First-principles data

[DFT-r2SCAN] K5O2Cl (space group I4/mcm): principal EFG component V_zz at the O site = -2.34 ×10²¹ V/m², asymmetry parameter η of the O EFG tensor = 0.92, abs(C_Q) for O = 1.45 MHz, highest O NQR frequency = 0.389 MHz, principal EFG component V_zz at the Cl site = -0.82 ×10²¹ V/m², asymmetry parameter η of the Cl EFG tensor = 0.00
[DFT-r2SCAN] MnB (space group I4_1/amd): principal EFG component V_zz at the Mn site = 1.61 ×10²¹ V/m², asymmetry parameter η of the Mn EFG tensor = 0.69, abs(C_Q) for Mn = 12.8 MHz, highest Mn NQR frequency = 3.57 MHz, principal EFG component V_zz at the B site = 0.08 ×10²¹ V/m², asymmetry parameter η of the B EFG tensor = 0.84
[DFT-r2SCAN] CrRhIr6 (space group P4/mmm): principal EFG component V_zz at the Cr site = -0.84 ×10²¹ V/m², asymmetry parameter η of the Cr EFG tensor = 0.00, abs(C_Q) for Cr = 3.05 MHz, highest Cr NQR frequency = 1.53 MHz, principal EFG component V_zz at the Rh site = 0.63 ×10²¹ V/m², asymmetry parameter η of the Rh EFG tensor = 0.00
[DFT-r2SCAN] YbIrGe (space group Pnma): principal EFG component V_zz at the Ge site = 5.38 ×10²¹ V/m², asymmetry parameter η of the Ge EFG tensor = 0.23, abs(C_Q) for Ge = 25.5 MHz, highest Ge NQR frequency = 4.23 MHz